Formula  Theory  Remark  Result
one O2 molecule on free-standing graphene with a divacancy whose 4 rim atoms are replaced by O  r2SCAN+rVV10  r2SCAN+rVV10 missed its lab check on the few such cases measured  ΔETS for permeation (vs. free gas) 3.78 eV; Ead at the equilibrium physisorption distance (negative means bound) -0.146 eV; permeation barrier from the physisorbed state 3.93 eV
single Cl2 molecule on freestanding single-layer 1H-MoS2 with a V_MoS6 vacancy complex (one Mo and all six neighbouring S removed)  HSE06-D3(BJ) on r2SCAN+rVV10 geometries  r2SCAN+rVV10 missed its lab check on the few such cases measured; the empty opening is metastable; one such state, which may not be the lowest  dissociative adsorption energy E_ads,diss, referenced to the gas-phase molecule -7.10 eV